Computed values

LiVMoO6 (P21/m) / r2SCAN+rVV10 / density 4.02 g cm⁻³ / decomposition energy ΔEd (compound minus competing phases) 6 meV atom⁻¹ / cohesion energy 5.64 eV atom⁻¹
Pb3Pt2Sn5O20 (Cmmm), (021) surface / r²SCAN (remark: may be polar) / surface energy per unit area 1.38 J m-2
RbCdAs (P4/nmm), neutral Cd vacancy defect / r²SCAN / net moment change per monovacancy (ΔM_vac) 0.00 μB
ordered Zr0.5Ti0.5N (R-3m), (01-12) surface / r²SCAN / surface energy per unit area 2.13 J m-2
PtAg3 (Pm-3m) / r²SCAN / K0 137 GPa
Eu4MgC3P2 (C2) / r²SCAN / calculated VBM–CBM gap 0.00 eV
Na7GdBe8AlO4(AsO4)7 (C2) / r²SCAN (remark: the magnetic order is undecided) / maximum local magnetic moment 6.86 μB / magnetisation μ0M 0.12 T / energy gain of the FM state over the most stable alternative spin configuration 0.0 meV per magnetic atom
La7Sc8ThO24 (Pm) / r²SCAN / magnetic moment 0.00 μ_B/atom
Sr4Ti3GeO12 (R-3m) / r²SCAN / density 5.40 g cm⁻³ / decomposition energy ΔEd (compound minus competing phases) 4 meV atom⁻¹ / cohesion energy 6.18 eV atom⁻¹
LiCuAl2S4 (Pmn21) / r²SCAN / density 2.76 g cm⁻³ / decomposition energy ΔEd (compound minus competing phases) 16 meV atom⁻¹ / cohesion energy 4.27 eV atom⁻¹
ordered Cs0.5Na0.5F (Pnma) / r2SCAN+rVV10 / density 4.36 g cm⁻³ / decomposition energy ΔEd (compound minus competing phases) 36 meV atom⁻¹ / cohesion energy 3.84 eV atom⁻¹
Hf12O23 (P1) / r²SCAN / ion-clamped dielectric constant (r²SCAN) 4.94
Rb2BaSi2Te2O12 (R-3) / HSE06 / calculated VBM–CBM gap 5.13 eV
ordered In0.5Ga1.5O3 (P-1) / HSE06 / enthalpy of formation -1.86 eV atom⁻¹
Y2Tc3Ga (P63/mmc) / r²SCAN / average volume per atom 18.4 Å³/atom
Cu5GaSi2Se8 (P1) / r2SCANh / magnetic moment 0.00 μ_B/atom
CaLaAgHgO4 (P2/c), Na substitutional on Ca / the study of a defect (r2SCAN, against HSE06's band edges, with one trapped carrier's self-interaction removed) / defect formation energy E_f (EF at midgap, most favorable chemical potentials) 0.14 eV
Ca3MgO4 (Pm-3m) / r²SCAN / density 3.37 g cm⁻³ / decomposition energy ΔEd (compound minus competing phases) 113 meV atom⁻¹ / cohesion energy 5.46 eV atom⁻¹
MgSc2Te4 (R-3m) / r2SCAN+rVV10 / calculated Eg^dir 1.76 eV
NiZr7Te14 (P-3) / r²SCAN / average volume per atom 29.6 Å³/atom
Bi2HfS5 (Pnma) / r2SCAN+rVV10 (remark: with spin-orbit coupling) / decomposition energy ΔEd (compound minus competing phases) 33 meV atom⁻¹
Pr12In5As9 (P31m) / r2SCAN+rVV10 / average volume per atom 28.2 Å³/atom
Li2Ag4Ca3Mg3F18 (P4/mbm) / r2SCAN+rVV10 / K0 84 GPa
Li2Ni5O6 (R-3m) / r2SCAN+U+rVV10 / Wulff-averaged surface energy 0.84 J m-2 / dominant facet family's share of the equilibrium crystal shape (ECS) area 77 % / elongation of the equilibrium morphology 1
ordered Mg0.25Hg0.75S (I-42m) / r²SCAN / density 6.25 g cm⁻³ / decomposition energy ΔEd (compound minus competing phases) 38 meV atom⁻¹ / cohesion energy 2.41 eV atom⁻¹
CoRuGa2 (Fm-3m) / r²SCAN / maximum local magnetic moment 0.88 μB / magnetisation μ0M 0.00 T / modulus of the electron spin polarization P(EF) 0.00 % / energy gain of the FM state over the most stable alternative spin configuration -29 meV per magnetic atom
NaLi2In3Rh4F24 (R-3) / HSE06 / calculated Eg^dir 3.44 eV
triiron silicide (Fe3Si) (P63/mmc), (0001) surface, slab: large / learned potential, on a structure that it relaxed and DFT didn't / COOH adsorption energy E_ads by machine-learned force field (MLFF-optimised geometry, not re-optimised with DFT) -0.67 eV / HCOO adsorption energy E_ads by machine-learned force field (MLFF-optimised geometry, not re-optimised with DFT) -1.34 eV / COOH adsorption energy minus HCOO adsorption energy from a machine learning potential on its own optimised structure without DFT reoptimisation 0.67 eV
Zr4V2W3Re3 (R-3m) / r²SCAN / modulus of rigidity 86 GPa / E 227 GPa
ordered Cd1.5Zn3.5Cl8 (Pm) / r2SCAN+rVV10 / density 3.60 g cm⁻³ / cohesion energy 2.70 eV atom⁻¹
Ni3Be2 (P4/mmm) / r²SCAN (remark: the magnetic order is undecided) / maximum local magnetic moment 0.62 μB / magnetisation μ0M 0.00 T / modulus of the electron spin polarization P(EF) 0.00 % / energy gain of the FM state over the most stable alternative spin configuration -1 meV per magnetic atom
Mg2Cu (Fddd) / r²SCAN / density 3.50 g cm⁻³ / decomposition energy ΔEd (compound minus competing phases) -32 meV atom⁻¹ / cohesion energy 2.53 eV atom⁻¹ / density of states at the Fermi energy 0.28 per eV per atom